With DFT-r2SCAN, we obtain for the copper zinc hafnium selenide Cu2ZnHfSe4 (I-42m) a lowest optical-branch frequency at the BZ center (negative for an imaginary mode) of 51.53 cm-1.
With SevenNet-l3i5+D3(BJ) (machine-learned potential), we obtain for SbBr3 (P-1) a lowest optical-branch frequency at the BZ center (negative for an imaginary mode) of 11.31 cm-1.